crystal	system	method	remark	barrier height measured from the adsorbed state [eV]	transition-state energy relative to the separated reactants [eV]	E(adsorbed products) − E(separated reactants) [eV]
O-MoOF$_{3}$*-bearing amorphous SiO$_{2}$ surface with 4.1 OH per nm², made by O-H* + MoOF$_{4}$ → O-MoOF$_{3}$* + HF	reaction MoOF3* + H2 → MoHF3(OH)*, supercell area of 1.45 nm²	optB88-vdW//r2SCAN+rVV10	not checked against measurements; one patch of a glass that a learned potential made; the slab has a lower form	2.43	2.27	1.29